First-principles data

At the LAK on r²SCAN geometries level, a Ga atom (bonded to 5 O; 3.84 Å from the defect) at an O vacancy holding one H (charge +1; as H on metal; the missing O was bonded to 1 In, 2 Ga and 1 Zn; nearest metals Ga at 1.8 Å, In at 2.3 Å, Ga at 2.8 Å, Zn at 2.9 Å and Zn at 3.2 Å) in amorphous In-Ga-Zn oxide (In:Ga:Zn = 1:4:1) (remark: such values missed their lab check; a learned potential made the glass) shows a C_Q(⁷¹Ga) of -21.4 MHz.